Simulation summary

holmium hydride oxide (HoHO) [F-43m] | r²SCAN (remark: 4f moments left out) | magnetic moment per atom: 0.0 Bohr magnetons per atom
K2Na3Te3 [I4/m] | r²SCAN+rVV10 | magnetic moment per atom: 0.0 Bohr magnetons per atom
CsCuSe4W [P4/n] | r²SCAN+rVV10 | magnetic moment per atom: 0.0 Bohr magnetons per atom
F6KMoNb2 [R-3m] | r²SCAN+U (remark: the magnetic order is undecided) | magnetic moment per atom: 0.0 Bohr magnetons per atom
hollandite titanium dioxide | r²SCAN+U | magnetic moment per atom: 0.0 Bohr magnetons per atom
VO [P63/mmc] | r²SCAN | magnetic moment per atom: 1.0 Bohr magnetons per atom
Ac2MoO6Ti [P2_1/c] | r²SCAN+U | magnetic moment per atom: 0.2 Bohr magnetons per atom
AlGeNi2 [Fm-3m] | PBE | magnetic moment per atom: 0.0 Bohr magnetons per atom
CsTe [Immm] | r²SCAN | magnetic moment per atom: 0.0 Bohr magnetons per atom
BrOTl [Pmmn] | r²SCAN+rVV10 | magnetic moment per atom: 0.0 Bohr magnetons per atom
TiCrCo2 [Fm-3m] | PBE | magnetic moment per atom: 1.0 Bohr magnetons per atom
BrEuO4Sb2 [P4/mmm] | r²SCAN (remark: the magnetic order is undecided) | magnetic moment per atom: 0.0 Bohr magnetons per atom